Computed values

Ca2NiC2 (P-3m1), neutral point defect V_{Ni}, 30-atom cell by r2SCAN+rVV10 → density of states within about 0.4 eV of the Fermi level 0.488 states/eV per atom